{"compound": "splitting of CH₃CC(O)CHC* into co-products CH₃C* and CCHCO* on the (0001) face of ruthenium", "method": "rev-vdW-DF2", "carbon–carbon distance in the transition structure (bond being broken) [Å]": 1.92, "abs(ν_imag) at the TS, rigid slab [cm⁻¹]": 286, "transition-state net Bader charge of the adsorbate [e]": -1.02, "zero-point energy contribution to the forward activation barrier [eV]": -0.07}